HSE gives LiMnSiO4 [P212121] (element: Li, share: 35) a mean voltage for removing all the Li, by HSE06 with that share of exact exchange of 5.04 V.